Simulation summary

Within DFT (PBE), tetragonal ordered PbSe0.5S0.5 (P4/mmm) is found to have a theoretical density of 7.606 g/cm^3, a ⟨dNN⟩ of 3.061 Å, an average nearest-neighbor distance around S (CN = 6) of 3.061 Å and an average nearest-neighbor distance around Se (CN = 6) of 3.061 Å. orthorhombic copper indium diselenide(100) (Pmn2_1) (t_film = 4.1 Å) was studied in DFT (PBE), where its ⟨dNN⟩ equals 2.412 Å, its film thickness t from the outermost nuclear positions equals 2.614 Å and its separation of the closest pair of atoms equals 2.360 Å. Pb substituting for In in InGa2N3 (P63mc) (1 in 6) was studied in DFT (PBEsol), where its substitution energy E_sub equals 2.27 eV. Within DFT (LDA), a sheet of monoclinic Hf2Se6Ti (C2/m) (thickness of 2 layers) (remark: doubtful) is found to have a work function φ of 5.58 eV. A neutral iridium monovacancy in tetragonal iridium oxide (P4_2/mnm) (24-atom cell, Ir-rich growth conditions) was studied in DFT (PBEsol), where its formation energy E_f equals 2.93 eV. A neutral platinum monovacancy (site 2 of 5) in triclinic ordered PtS0.8Se1.2 (P1) (30-atom simulation cell) was studied in PBE+D3(BJ), where its average nearest-neighbor outward relaxation at the defect site equals 0.084 Å and its largest displacement of a host atom equals 0.198 Å. Within PET-OMAD-S (machine-learned potential), α-zirconium(11-20) (t_film = 8.1 Å) is found to have a surface energy γ of 1.78 J/m². Measurements on Zr (α (hcp), P63/mmc) find a mean surface energy of 1.9 J/m². Rh2O3(II)-type indium(III) oxide(100) (t_film = 16.0 Å) was studied in DFT (PBE), where its calculated Eg equals 0.95 eV. In the lab, bulk In2O3 (Ia-3) shows a band gap of 2.61 eV. Within PET-OMAD-S (machine-learned potential), Ga substituting for Si (site 2 of 3) in Pt4GeSi3 (Pm) (1 in 12) is found to have a substitution energy E_sub of -0.11 eV. trigonal AlN3ScY (P3m1) was studied in DFT (PBE), where its length of lattice vector a equals 3.209 Å, its c equals 7.772 Å, its theoretical density equals 4.859 g/cm^3, its ⟨dNN⟩ equals 2.230 Å and its separation of the closest pair of atoms equals 2.161 Å. Within DFT (PBEsol), a neutral zinc-on-indium antisite in orthorhombic IGZO (Imma) (28-atom simulation cell) is found to have a total magnetization of the cell of 1 Bohr magnetons and a maximum local spin moment of 0.124 Bohr magnetons. Within DFT (LDA), rhombohedral ordered In0.5Ga0.5Se (R3m) is found to have a calculated Eg of 0.15 eV. Within HSEsol, trigonal AlAs3In2(11-20) (P3m1) (t_film = 6.4 Å) is found to have a VBM depth below vacuum of 5.56 eV. monoclinic indium monotelluride(010) (C2/m) (t_film = 8.8 Å) was studied in PW91, where its conduction band minimum below the vacuum level equals 4.07 eV. Within DFT (PBEsol), Te substituting for Sb in Sn2SbCl (R-3m) (1 in 7) is found to have a length of lattice vector a of 4.434 Å, a c of 20.47 Å, an average of the 6 shortest interatomic distances from the doping site of 3.138 Å and a per-atom volume change ΔV/V0 of 0.572 %. Within DFT (PBE), orthorhombic NbW2(010) (Cmmm) (t_film = 4.5 Å) is found to have a work function φ of 4.53 eV.